crystal & symmetry & theory & remark & energy of mixing from Nb3Sn and Nb3In in the Pm-3n structure [meV/atom] \\
\hline
Nb6InSn & Pm-3 & AM05 & doubtful: it includes the strain energy of another functional's geometry & 0.482 \\